We ran r²SCAN on Mg3WO6 (R-3, no. 148) (no spin) and found that its shear modulus is 74 GPa and its modulus of elasticity is 191 GPa.

We ran r2SCAN+rVV10 on CmSeI (Pmmn, no. 59) and found that its shear modulus is 13 GPa and its modulus of elasticity is 32 GPa.

When Mn4BeAlB4 (Pmma, no. 51) is calculated with r²SCAN, the shear modulus is 147 GPa and the modulus of elasticity is 326 GPa.

When Ni6SiB (Pmc2_1, no. 26) is calculated with r²SCAN, the shear modulus is 67 GPa and the modulus of elasticity is 183 GPa.

When MgHfF6 (Fm-3m, no. 225) is calculated with r²SCAN, the shear modulus is 41 GPa and the modulus of elasticity is 105 GPa.

We ran r²SCAN on Y2CdS4 (I-4m2, no. 119) and found that its shear modulus is 35 GPa and its modulus of elasticity is 91 GPa.

When SnVO4 (Cmmm, no. 65) is calculated with r2SCAN+U, the shear modulus is 117 GPa and the modulus of elasticity is 301 GPa.

We ran r²SCAN on ScCoIn2 (Fm-3m, no. 225) and found that its shear modulus is 24 GPa and its modulus of elasticity is 65 GPa.

We ran r2SCAN+rVV10 on Sc2ZrS4 (Cmmm) and found that its shear modulus is 56 GPa and its modulus of elasticity is 137 GPa.

We ran r²SCAN on MnAlB4 (I-4m2, no. 119) and found that its shear modulus is 121 GPa and its modulus of elasticity is 295 GPa.

We ran r²SCAN on LaCrCoSi2 (P4/nmm, no. 129) and found that its shear modulus is 69 GPa and its modulus of elasticity is 169 GPa.

When SrTa2H6 (Cc, no. 9) is calculated with r²SCAN, the shear modulus is 61 GPa and the modulus of elasticity is 153 GPa.

When Ti3VN4 (I4/mmm, no. 139) is calculated with r²SCAN, the shear modulus is 194 GPa and the modulus of elasticity is 475 GPa.

We ran r²SCAN on Ti4MnGaAl2 (P4/mmm, no. 123) and found that its shear modulus is 57 GPa and its modulus of elasticity is 145 GPa.

When Li5SbSe (I4_1md, no. 109) is calculated with r²SCAN, the shear modulus is 24 GPa and the modulus of elasticity is 58 GPa.

When Zr7Mn2Ru2AlO2 (Imm2) is calculated with r²SCAN, the shear modulus is 82 GPa and the modulus of elasticity is 206 GPa.